Simulation summary

| Crystal | Space group | Theory | Result |
|---|---|---|---|
| Ca-Zr-Al compound CaZrAl4 | F-43m | r2SCAN | NN Al–Al separation 2.71 Å; shortest Zr–Al bond length 3.19 Å; shortest Ca–Al bond length 3.20 Å |
| Sc-Mg compound Sc7Mg5 | Cm | r2SCAN | ΔHf 0.00 eV per atom |